Calculated properties

compound  symmetry  system  functional  remark  result
Sr5Co2CrO10  Cm  -  PBE+U  -  volume 14.4 Å³ per atom
cubic Ca3CTe  No. 221  -0.75% axial strain in the [001] direction  PET-MAD-S 1.6 (machine-learned potential)  without LO-TO splitting  highest zone-center phonon 381 cm⁻¹